Ti diffusion along the coincidence interface of Ir(111) with O-terminated α-quartz SiO2(0001), matched at 13:4 surface cells, rotated by 13.9°, SiO2 strained by -0.4% and -0.4% by DFT-PBEsol (remark: the same calculation in r2SCAN missed its lab check; an idealized interface) -> diffusion barrier of the Ti_IrV_Ir pair along [-101] 2.81 eV, diffusion barrier of the Ti_IrV_Ir pair along [1-21] 2.81 eV, Ti interstitial(cy) migration barrier along [-101] 1.96 eV, Ti interstitial(cy) migration barrier along [1-21] 1.96 eV